Simulation summary

When H2O2* decomposition to 2 OH* on the (111) surface of iridium already carrying 1.9 cyclopentadienyl (Cp) groups per square nanometer (surface cell area 1.61 nm²) is calculated with harmonic transition-state theory on r2SCAN+rVV10//rev-vdW-DF2 (remark: the same calculation in rev-vdW-DF2 missed its lab check on clean surfaces' barriers; the layer has a lower arrangement that the search missed), the log10(kf/s⁻¹) at 200 °C is 11.9, the log10(kf/s⁻¹) at 300 °C is 12.1, the log10(kf/s⁻¹) at 400 °C is 12.2 and the log10(k_rev/s⁻¹) at 300 °C, per site at unit coverages is -11.7.
We ran LAK ΔSCF on r2SCAN geometries on a Zn atom (with a share of the trapped electrons; neighbours O at 1.97, 2.04 and 2.36 Å; nearest metal Zn at 2.51 Å; 1.59 Å from the defect) at an O vacancy with one H 2.2 Å away (charge -1; as H on metal; the missing O was bonded to 1 In and 3 Zn; the metals nearest to the vacant site are Zn at 1.6 Å, In at 1.9 Å, Zn at 2.1 Å, Zn at 2.2 Å and Zn at 3.2 Å) in amorphous In-Zn oxide (In:Zn = 1:3) (remark: not checked against measurements; a learned potential made the glass; the structure isn't a minimum in HSE06; it may ionize in a larger cell; metals trap two of the electrons, and in HSE06 such forms are almost never as stable as charge +1; without the cell's charged background, about 0.2 eV higher per unit of positive charge) and found that its Zn 2p chemical shift in binding energy, referenced to the average of all Zn sites in the defect-free film is 0.19 eV.